DFT results

## tetragonal AmOCl in P4/nmm, tetragonal
DFT-r2SCAN results
remark: doubtful
density of states within about 0.4 eV of the Fermi level: 0.780 states/eV per atom
spin polarisation near the Fermi level: 100 %

## CaYPd4Si2P2 in Pmn21, 2 + 2 superlattice
DFT-r2SCAN results
density of states within about 0.4 eV of the Fermi level: 0.389 states/eV per atom